[PET-MAD-S 1.6 (machine-learned potential)] monoclinic ReMoS3Se [No. 8], neutral antisite molybdenum on the rhenium sublattice (Mo(Re)) (next to 6 S), 24-atom cell, chemical potentials of the pure elements (remark: doubtful: it includes the strain energy of another functional's geometry): ΔEf = -2.1 eV
[hybrid DFT (HSE06)] LaTa2Fe3 [P4/mmm], (110) surface, 6.4 Å film: density of states within about 0.2 eV of the Fermi energy = 0.490 states/eV per atom, spin polarization near EF = 16.10 %, maximum local spin moment = 2.961 Bohr magnetons
[hybrid DFT (HSE06)] Sc3NiAu2 [P4/mmm], Pt substituting for Au, 1 in 8: density of states within about 0.4 eV of the Fermi energy = 0.507 states/eV per atom
[r2SCAN+rVV10] rhombohedral trinickel diselenide(10-10) surface, film 8.6 angstroms in thickness: theoretical band gap = 0.0 eV
[DFT (r2SCAN)] Mg5ZnGa2 [P63/mmc], Li substituting for Zn, 1 in 6 (remark: doubtful): substitution energy = 0.1 eV
[DFT (PBEsol)] Fe2IrCo2NiGa2 [P-4m2], neutral Ni-on-Ga antisite, 32-atom cell: density of states within about 0.4 eV of the Fermi energy = 0.730 states/eV per atom, spin polarization near EF = -34.48 %, maximum local spin moment = 2.807 Bohr magnetons
[DFT (PBEsol)] Sr3Pd [Cmcm], Ca substituting for Sr (14-fold site), 1 in 18: substitution energy = 0.0 eV
[r2SCAN+SOC] tetragonal Cu3Ag [No. 123], zinc at the silver position (Zn(Ag)), Zn doping level: 25%: density of states within about 0.4 eV of the Fermi energy = 0.281 states/eV per atom
[PBEsol+DMFT] monoclinic Cu2La2O5 [No. 12]: maximum short-time (τ = 0) d-shell moment = 0.852 Bohr magnetons
[HISS] CaMg5AlIn [C2/c]: cell volume per atom = 24 Å³ per atom
[DFT (PBEsol)] In3Ga2AlN6 [R3]: polycrystalline shear modulus in the Voigt-Reuss-Hill approximation = 72.46 GPa, E_VRH = 188.4 GPa, elastic tensor component C11 = 253.2 GPa, elastic tensor component C12 = 107.7 GPa
[EAM (force field)] monoclinic AuAgPd16 [No. 12]: cell volume per atom = 15 Å³ per atom
[DFT (PBEsol)] cubic SnZnRh(110) surface [No. 216], film 10.7 angstroms in thickness (remark: doubtful): density of states within about 0.2 eV of the Fermi energy = 0.507 states/eV per atom
[r2SCAN+D3(BJ)-ATM] Cd4Hg2S3Se3 [Pmm2], neutral Cd vacancy (site 4 of 4), 24-atom cell, from the pure elements: ΔEf = 4.3 eV
[DFT (PBEsol)] tetragonal Al3TiSc4 [No. 123], neutral vacant scandium site (Vac(Sc)), supercell size: 32 atoms: density of states within about 0.4 eV of the Fermi energy = 0.844 states/eV per atom, spin polarization near EF = 10.85 %, total magnetic moment per cell = 10.34 Bohr magnetons, maximum local spin moment = 1.641 Bohr magnetons
[DFT (PBEsol)] orthorhombic NiCa2 [No. 62] (remark: without LO-TO splitting): highest optical phonon frequency at Γ = 229 cm^-1